Q: What does r²SCAN give for tetragonal Si2W in I4/mmm (C11b-type, [100] compression, transverse and shear stresses relaxed) (remark: past the first instability in r2SCAN)?
A: The shortest Si–Si bond length at peak stress among bonds present in the unstrained crystal is 2.57 Å, the max. Si-Si interatomic distance at max. stress (zero-strain neighbor list) is 2.68 Å, the shortest W–Si bond length at peak stress among bonds present in the unstrained crystal is 2.56 Å and the longest W-Si distance at maximum stress among pairs that are neighbours in the undeformed lattice is 2.69 Å.

Q: What does r²SCAN give for the Σ17 (334)[1-10] symmetric tilt grain boundary in diamond-cubic Si (remark: may depend on the cell's size)?
A: The nearest-neighbour Si–Si distance is 2.28 Å.